DFT results

transition-state theory on ωB97M-V//PBE0-D3(BJ) run on gas-phase reaction InH2(vinyl) → InH3 + C2H2 (remark: not checked against measurements) finished: log10 of the high-pressure rate constant in s⁻¹ (200 °C) = -10.5, log10 of the high-pressure rate constant in s⁻¹ (300 °C) = -6.3, log10 of the high-pressure rate constant in s⁻¹ (400 °C) = -3.4
HSE06 hybrid DFT run on InGaZnO4 [P2/m], Al on Ga's site next to interstitial F, Ga and Zn ordered in rows, charge 0, spin 1/2, about C1 symmetry, nucleus: Al with 1 F at 1.78 Å and 5 O at 1.83 to 2.07 Å, part of the defect, 2.07 Å from the atom with the most spin (remark: the isotropic part lacks core polarization) finished: principal ²⁷Al hyperfine value (smallest in size) = -7.71 MHz, principal ²⁷Al hyperfine value (middle in size) = -11.3 MHz, principal ²⁷Al hyperfine value (largest in size) = -11.5 MHz
r2SCAN+rVV10 run on a free-standing (001) film of 6 cation layers cut from polar orthorhombic (Pca21) ZrO2, polar axis c, with 2 HF taken up on each face per 27 Å² cell, faces named by its polarization as cut (remark: not checked against measurements; the film left that phase as it relaxed, and what it became depends on the search) finished: mean bond length in cation layer 1 (counted from the polarization's positive face) = 2.117 Å, mean bond length in cation layer 2 (counted from the polarization's positive face) = 2.129 Å, mean bond length in cation layer 3 (counted from the polarization's positive face) = 2.127 Å, mean bond length in cation layer 4 (counted from the polarization's positive face) = 2.127 Å, mean bond length in cation layer 5 (counted from the polarization's positive face) = 2.129 Å, mean bond length in cation layer 6 (counted from the polarization's positive face) = 2.117 Å
PBEsol on HSE06 geometries run on MgO [Fm-3m], vacancy of O, charge +1, spin 1/2, about Oh symmetry, nucleus: Mg with 6 O at 2.09 to 2.14 Å, 2.91 Å from the atom with the most spin, mean of 24 alike finished: quadrupole coupling eQVzz/h of ²⁵Mg = 1.02 MHz, net spin on the atom (in its Voronoi cell) = 0.001 electrons
r2SCAN meta-GGA run on CdTe [F-43m], (111) surface, 18.9 Å slab, relaxed in the 1×1 cell, cut between atomic planes 2.84 Å apart, with Cd outermost on one side and Te on the other, on the side cut with Cd outermost, for the outermost Te atom (remark: may depend on the slab's thickness) finished: outward displacement from the bulk site = 0.23 Å, lateral displacement from the bulk site = 0.10 Å, Bader charge = -0.52 e, shortest Te-Cd distance = 2.775 Å
PBE0-D3(BJ)//ωB97X-D3(BJ) run on gas-phase dissociative electron attachment e⁻ + WO2(OH)(OtBu) → WO2(OH)⁻ + OtBu (remark: not checked against measurements) finished: thermochemical threshold energy at 0 K = 2.71 eV
HSE06 hybrid DFT run on LaRh2B2C [I4/mmm, No. 139], geometry optimized at the r²SCAN level finished: product ρλ of resistivity and mean free path (constant mean free path, along a) = 13.3 ×10⁻¹⁶ Ω m², product ρλ of resistivity and mean free path (constant mean free path, along c) = 20.1 ×10⁻¹⁶ Ω m², product ρλ of resistivity and mean free path (constant mean free path, from the conductivity's mean over directions) = 15.0 ×10⁻¹⁶ Ω m²
rev-vdW-DF2//r2SCAN+rVV10 run on amorphous HfO2 with 6.7×10¹⁴ OH/cm², reaction O-H* + butanal → O-(butanal·H)*, surface cell area 1.19 nm² (remark: not checked against measurements; includes a surface proton's move; one patch of a glass that a learned potential made; other bonds change too) finished: reaction energy (from the separated reactants to the adsorbed products) = -0.56 eV
optB88-vdW//rev-vdW-DF2 run on reaction Al(N(CH3)2)(CH3)2* → Al(CH3)2* + N(CH3)2* on Mo(110) (remark: this method puts whole depositions too far uphill) finished: reaction energy (each species adsorbed separately) = 0.02 eV
r2SCAN meta-GGA run on amorphous In-Zn oxide (In:Zn = 1:1), Zn atom (bonded to 4 O; 3.92 Å from the defect) at an O vacancy holding one H (charge +1; as H on metal; the missing O was bonded to 2 In and 1 Zn; nearest metals In at 2.0 Å, Zn at 2.1 Å, In at 2.2 Å, In at 3.1 Å and Zn at 3.7 Å) (remark: not checked against measurements; a learned potential made the glass; without the cell's charged background, about 0.2 eV higher per unit of positive charge; with the core hole its sign may differ) finished: initial-state Zn 1s binding-energy shift (relative to its element's mean in the defect-free film) = 0.43 eV, initial-state Zn 1s binding-energy shift (relative to the same atom without the defect) = 0.05 eV
DFT (PBEsol) run on Al3Nb [I4/mmm, No. 139], antisite disorder, D0₂₂ long-range order S = 0.50, where S = 1 is the ordered compound and S = 0 the random solid solution (remark: a cell changed shape, which a film might not allow) finished: density = 4.45 g/cm³, volume change from the perfect crystal with as many sites (uncertain by 0.5 points or more) = 3.5 %
RPBE//r2SCAN+rVV10 run on H-covered Si0.5Ge0.5(001)-2×1, coherently strained to Si (−2.0% in-plane strain), reaction GeH4(g) + H* → GeH3* + H2(g) (exchange with a surface group; the molecule's Ge atom gives one of its own H atoms to the leaving group, and takes the surface's) at a surface Si atom, 2.36 nm² supercell (remark: not checked against measurements; a lower path may exist; one random arrangement of the alloy) finished: activation barrier (from the adsorbed state) = 1.98 eV, transition-state energy (relative to the separated reactants) = 2.15 eV, reverse barrier (from the adsorbed products) = 2.16 eV, overall barrier (largest rise from any state to a later one, desorption included) = 2.15 eV